Calculated properties

rutile-structured TiO2 with Ti-site Zr substitution (6 in 8 f.u.), one quasi-random cell, stress-free, space group Cm by r2SCAN+rVV10 (remark: not checked against measurements) => O contribution to the valence band maximum 0.99, fraction of Ti character at the bottom of the conduction band 0.83, fraction of O character at the bottom of the conduction band 0.09, fraction of Zr character at the bottom of the conduction band 0.08
rutile-type TiO2, (100) film strained 25% of the way to the lattice of IrO2, space group P42/mnm by r2SCAN+rVV10 (remark: not checked against measurements; its symmetry isn't settled) => O contribution to the valence band maximum 0.98, fraction of Ti character at the bottom of the conduction band 0.97
rutile-structured TiO2 with Ti-site Si substitution (1 in 8 f.u.), (101) film clamped to the lattice of RuO2, space group P-1 by r2SCAN+rVV10 (remark: not checked against measurements) => O contribution to the valence band maximum 0.98, fraction of Ti character at the bottom of the conduction band 0.93, fraction of O character at the bottom of the conduction band 0.06
anatase-type TiO2 doped with 1 Ti-site Mg and 2 O-site F per 8 formula units, lowest arrangement found, stress-free, space group Cm by r2SCAN+rVV10 (remark: not checked against measurements) => O contribution to the valence band maximum 0.97, fraction of Ti character at the bottom of the conduction band 0.98
BaZrO3 with the perovskite structure, (001) film at +2% biaxial strain, space group Fmmm by r2SCAN+rVV10 (remark: not checked against measurements) => O contribution to the valence band maximum 0.99, fraction of Zr character at the bottom of the conduction band 0.89, fraction of Ba character at the bottom of the conduction band 0.07
a (001) superlattice of rock-salt MgO and BeO, 7 and 1 cation planes in turn, stress-free, space group P21 by r2SCAN+rVV10 (remark: not checked against measurements; functionals give different space groups) => O contribution to the valence band maximum 0.97, fraction of O character at the bottom of the conduction band 0.50, fraction of Mg character at the bottom of the conduction band 0.39, fraction of Be character at the bottom of the conduction band 0.11
perovskite SrTiO3 with 3 Sr replaced by Ba in a supercell of 4 formula units, lowest arrangement found, (110) film at 0% biaxial strain, space group Pm by r2SCAN+rVV10 (remark: not checked against measurements; for one orientation of the dopants) => O contribution to the valence band maximum 0.99, fraction of Ti character at the bottom of the conduction band 0.90, fraction of O character at the bottom of the conduction band 0.08
anatase TiO2 with 3 Sc for Ti and 1 interstitial Sc in 12 formula units, lowest arrangement found, stress-free, space group P1 by r2SCAN+rVV10 (remark: not checked against measurements) => O contribution to the valence band maximum 0.96, fraction of Ti character at the bottom of the conduction band 0.84, fraction of O character at the bottom of the conduction band 0.09, fraction of Sc character at the bottom of the conduction band 0.07
SrZrO3 with the perovskite structure, (110) film at 0% biaxial strain, space group P-1 by r2SCAN+rVV10 (remark: not checked against measurements) => O contribution to the valence band maximum 0.95, fraction of Zr character at the bottom of the conduction band 0.85, fraction of Sr character at the bottom of the conduction band 0.09, fraction of O character at the bottom of the conduction band 0.07
SrGeO3 with the perovskite structure, stress-free, space group Pm-3m by r2SCAN+rVV10 (remark: not checked against measurements; its symmetry isn't settled) => O contribution to the valence band maximum 0.99, fraction of Ge character at the bottom of the conduction band 0.76, fraction of O character at the bottom of the conduction band 0.24
rutile-type TiO2, (101) film at -3% biaxial strain, space group P21/c by r2SCAN+rVV10 (remark: not checked against measurements) => O contribution to the valence band maximum 0.99, fraction of Ti character at the bottom of the conduction band 0.96
perovskite SrTiO3 with 1 Sr replaced by Ba in a supercell of 4 formula units, (001) film at +1% biaxial strain, space group Pmm2 by r2SCAN+rVV10 (remark: not checked against measurements; for one orientation of the dopants) => O contribution to the valence band maximum 0.99, fraction of Ti character at the bottom of the conduction band 0.93, fraction of O character at the bottom of the conduction band 0.05